r2SCAN+rVV10 gives CaYTe2 (R-3m) an occupation n_4d per Y atom of 2.2, an occupation n_5s per Te atom of 1.7, an occupied Te 5s band center relative to the Fermi level of -12.68 eV, an occupation n_5p per Te atom of 4.9 and an occupied Te 5p band center relative to the Fermi level of -4.31 eV.
r²SCAN predicts that GaBaRbF6 (P-31c) has an occupation n_4p per Rb atom of 6.0, a Rb 4p-band center vs. VBM (occupied states) of -6.79 eV, an occupation n_5p per Ba atom of 5.9, a Ba 5p-band center vs. VBM (occupied states) of -8.90 eV, an occupation n_4s per Ga atom of 0.4 and a Ga 4s-band center vs. VBM (occupied states) of -4.33 eV.